Computed values

With r²SCAN, we obtain for a (001)-oriented surface of Lu5MgSc5SiO18 (No. 8) (remark: may be polar) an E_surf of 1.16 J m-2.
Calculations on barium magnesium aluminum nitride (BaMg2Al2N4) (No. 83) with r²SCAN yield a V/N of 12.8 Å³/atom.
With r2SCAN+rVV10, we obtain for cesium tantalum indium phosphide (Cs4TaIn5P8) (No. 23) a bulk elastic modulus of 29 GPa.
Calculations on alpha-HgCrO4 with r²SCAN yield a D_calc of 6.07 g/cc, a signed distance to the hull of all other phases (positive above) of -24 meV atom⁻¹ and a crystal binding energy relative to isolated atoms of 3.88 eV atom⁻¹. As measured, it has a density of 6.14 g/cm³.
With r²SCAN, we obtain for TaNi (Cmcm) a theoretical energy band gap of 0.00 eV.
With vdW-DF-cx, we obtain for BaZnSi3P4 (No. 11) a V/N of 23.1 Å³/atom.
With PBEsol, we obtain for tantalum platinum carbide (Ta8Pt2C7) (No. 164) a D_calc of 15.68 g/cc, a signed distance to the hull of all other phases (positive above) of 60 meV atom⁻¹ and a total DOS at the Fermi energy of 0.39 per eV per atom.
With r²SCAN, we obtain for a (201)-oriented surface of nickel manganese oxide (NiMn7O16) (No. 10) (on: cation) an adsorption energy E_ads of NH3 on a surface metal or metalloid cation of -1.96 eV.
With r2SCAN with the RPA's correction, we obtain for L12 ScAl3 (Pm-3m) a mean energy of a vacancy set including the random-phase approximation correction of 1.17 eV.
With DD-RSH-CAM with spin-orbit coupling, we obtain for Zn8In3Ga5O20 (P1) a theoretical energy band gap of 4.25 eV.
With r2SCAN+rVV10, we obtain for sodium lithium bismuth oxide (Na2LiBiO4) (No. 13) a D_calc of 5.74 g/cc, a signed distance to the hull of all other phases (positive above) of 4 meV atom⁻¹ and a crystal binding energy relative to isolated atoms of 3.85 eV atom⁻¹.
With PBEsol, we obtain for BaSO4 (Pnma) a bulk elastic modulus of 58 GPa. In the lab, it shows a bulk modulus of 55 GPa (barite, single crystal, 298 K, adiabatic).